Computed values

formula & system & theory & remark & result \\
\hline
bare InP(110) & C atom (bonded to O and 2 C, and to P of the surface) of intact adsorbed hexafluoroacetylacetone (enol), coverage 0.68 per nm² & r2SCAN on r2SCAN+rVV10 geometries & - & ground-state QTAIM charge of C 0.42 e; final-state Bader charge of C, including the core-hole charge -0.60 e; Bader electrons gained by the adsorbate upon core-hole creation (overestimates the charge transfer) 0.62 \\
Ta_2 cluster on monolayer MoSe$_2$ & lowest flat-lying form & r2SCAN+rVV10 & the flat form isn't level & minimum Ta–Ta distance within the cluster 2.33 Å; closest contact with a surface Se atom 2.46 Å; Q$_{Bader}$ of the cluster 0.97 e; Σm_Hirshfeld over the cluster atoms (spin only) 0.5 μ_B; adhesion energy of the cluster to the support, without cluster relaxation energy (positive = attractive) 3.11 eV \\